First-principles data

Ni5Pt3Si4 [P3m1] by MACE-MPA-0 (machine-learned potential) => V/N 12.7 Å3/atom
SnGe3 [P-4m2], +1% uniaxial strain along [110] by GFN1-xTB (tight binding) => V/N 26.1 Å3/atom
ordered In0.5Al0.5Sb [P-4m2] by r2SCAN+rVV10 => V/N 31.9 Å3/atom
CdZnSeTe [R3m], +1.6% biaxial strain in the (0001) plane by revPBE+D3(BJ) => V/N 28.5 Å3/atom